{"formula": "orthorhombic Eu2AgMg intermetallic", "sg": "Amm2", "xc": "r2SCAN", "remark": "doubtful: it relaxed to a cell whose proportions differ from the given one's by over 8%", "average DOS within approximately ±0.2 eV of the Fermi level [states/eV per atom]": 1.000, "average band velocity magnitude at EF [10⁵ m/s]": 2.690, "degree of spin polarisation around EF [%]": 49.50, "Hill-averaged shear modulus GH [GPa]": 7.59, "Young's modulus E in the Hill approximation [GPa]": 20.59, "largest single-site spin moment (m_max) [Bohr magnetons]": 7.150}
{"formula": "ZrCuSn", "sg": "P63mc", "case": "+1.5% biaxial strain in the (0001) plane", "xc": "SCAN", "remark": "doubtful", "average DOS within approximately ±0.2 eV of the Fermi level [states/eV per atom]": 0.302}
{"formula": "orthorhombic Hf2ZrGa3 intermetallic", "sg": "Cmmm", "case": "ε_biax = +0.75% in the (001) plane", "xc": "PBEsol", "average DOS within approximately ±0.2 eV of the Fermi level [states/eV per atom]": 0.669, "strain energy [meV per atom]": 1.189, "average in-plane stress (σxx + σyy)/2 (tensile > 0) [GPa]": 1.332}
{"formula": "YPd2Al", "sg": "P63/mmc", "case": "at 6 GPa", "xc": "OFR2", "average DOS within approximately ±0.2 eV of the Fermi level [states/eV per atom]": 0.549}
{"formula": "rhombohedral CoNi2Al intermetallic", "sg": "R-3m", "xc": "rev-vdW-DF2", "average DOS within approximately ±0.2 eV of the Fermi level [states/eV per atom]": 0.972, "average band velocity magnitude at EF [10⁵ m/s]": 2.893, "degree of spin polarisation around EF [%]": -43.82, "largest single-site spin moment (m_max) [Bohr magnetons]": 1.638}
{"formula": "tetragonal CsZn4BiAs2 (cesium zinc bismuth arsenide)", "sg": "P4/mmm", "case": "uniaxial [001] strain of +2%", "xc": "r2SCAN", "average DOS within approximately ±0.2 eV of the Fermi level [states/eV per atom]": 0.079, "strain energy [meV per atom]": 1.375, "uniaxial normal stress (compression negative) [GPa]": 0.817}
{"formula": "rhombohedral ordered GaAs0.4Sb0.6", "sg": "R-3m", "case": "constrained to the In5As2Sb3 lattice", "xc": "MVS", "average DOS within approximately ±0.2 eV of the Fermi level [states/eV per atom]": 0.509}
{"formula": "tetragonal TaAgGe2 (tantalum silver germanide)", "sg": "P4/nmm", "xc": "PBEsol", "average DOS within approximately ±0.2 eV of the Fermi level [states/eV per atom]": 0.325, "Hill-averaged shear modulus GH [GPa]": 60.27, "Young's modulus E in the Hill approximation [GPa]": 159.2, "elastic constant C11 [GPa]": 219.8, "elastic constant C12 [GPa]": 158.7, "elastic constant C13 [GPa]": 97.32}
{"formula": "cubic AgAlSn intermetallic", "sg": "F-43m", "xc": "r2SCAN", "average DOS within approximately ±0.2 eV of the Fermi level [states/eV per atom]": 0.304, "average band velocity magnitude at EF [10⁵ m/s]": 11.51, "unscreened plasma energy averaged over polarisation directions [eV]": 6.989, "direction-averaged ρλ [10⁻¹⁶ Ω m²]": 12.07}
{"formula": "orthorhombic V2Pt intermetallic", "sg": "Fmmm", "xc": "r2SCAN+rVV10", "average DOS within approximately ±0.2 eV of the Fermi level [states/eV per atom]": 1.108, "average band velocity magnitude at EF [10⁵ m/s]": 3.035}
{"formula": "HfCuZn6", "sg": "P4/mmm", "xc": "LDA (VWN)", "average DOS within approximately ±0.2 eV of the Fermi level [states/eV per atom]": 0.281}
{"formula": "trigonal Hf3NbGa2N2 (hafnium niobium gallium nitride)", "sg": "P3m1", "xc": "PBEsol", "average DOS within approximately ±0.2 eV of the Fermi level [states/eV per atom]": 0.426, "Hill-averaged shear modulus GH [GPa]": 101.5, "Young's modulus E in the Hill approximation [GPa]": 255.2, "elastic constant C11 [GPa]": 295.9, "elastic constant C12 [GPa]": 96.68, "elastic constant C13 [GPa]": 129.6}
{"formula": "trigonal Sn3Ge4C", "sg": "P3m1", "case": "under an applied pressure of 1.5 GPa", "xc": "HSE06", "average DOS within approximately ±0.2 eV of the Fermi level [states/eV per atom]": 0.084}
{"formula": "IrCu7", "sg": "Fm-3m", "xc": "HSE03+SOC", "average DOS within approximately ±0.2 eV of the Fermi level [states/eV per atom]": 0.322}
{"formula": "rhombohedral ordered Ge0.25Si0.75", "sg": "R-3", "case": "ε_biax = +1% in the (0001) plane", "xc": "LDA", "average DOS within approximately ±0.2 eV of the Fermi level [states/eV per atom]": 0.128}
{"formula": "trigonal HfCr2SiC4", "sg": "P3m1", "xc": "WC", "remark": "doubtful: the average over energy may be far from the value at the Fermi level itself, and can even change the other way", "average DOS within approximately ±0.2 eV of the Fermi level [states/eV per atom]": 0.444}
{"formula": "hexagonal PtCu2 intermetallic", "sg": "P-62m", "case": "constrained to the NiCu2 lattice", "xc": "LDA", "average DOS within approximately ±0.2 eV of the Fermi level [states/eV per atom]": 0.454}
{"formula": "tetragonal Nb2Pt3 intermetallic", "sg": "I4/mmm", "case": "constrained to the Hf2Pt3 lattice", "xc": "HSE06", "average DOS within approximately ±0.2 eV of the Fermi level [states/eV per atom]": 0.712}
{"formula": "hexagonal LaZnSi (lanthanum zinc silicide)", "sg": "P-6m2", "case": "+3% biaxial strain parallel to (0001), zero out-of-plane strain", "xc": "PBEsol", "average DOS within approximately ±0.2 eV of the Fermi level [states/eV per atom]": 0.810, "average band velocity magnitude at EF [10⁵ m/s]": 2.974, "strain energy [meV per atom]": 25.06, "average in-plane stress (σxx + σyy)/2 (tensile > 0) [GPa]": 5.822}
{"formula": "tetragonal Ba4MgIn intermetallic", "sg": "P4/mmm", "xc": "HISS", "remark": "doubtful", "average DOS within approximately ±0.2 eV of the Fermi level [states/eV per atom]": 0.662}
{"formula": "tetragonal MgVGe (magnesium vanadium germanide)", "sg": "P4/nmm", "case": "under an applied pressure of 6 GPa", "xc": "r2SCAN", "average DOS within approximately ±0.2 eV of the Fermi level [states/eV per atom]": 0.497}
{"formula": "rhombohedral AlGeSi6", "sg": "R3", "case": "constrained to the SnGeSi6 lattice", "xc": "GFN1-xTB (tight binding)", "average DOS within approximately ±0.2 eV of the Fermi level [states/eV per atom]": 0.479}
{"formula": "cubic ScRuNiGa intermetallic", "sg": "F-43m", "case": "constrained to the ScRuNiAl lattice", "xc": "PBEsol", "average DOS within approximately ±0.2 eV of the Fermi level [states/eV per atom]": 0.273, "average band velocity magnitude at EF [10⁵ m/s]": 3.818, "largest single-site spin moment (m_max) [Bohr magnetons]": 0.000}
{"formula": "orthorhombic ordered Cd0.75Hg0.25Se0.25Te0.75", "sg": "Amm2", "xc": "r2SCAN", "average DOS within approximately ±0.2 eV of the Fermi level [states/eV per atom]": 0.238}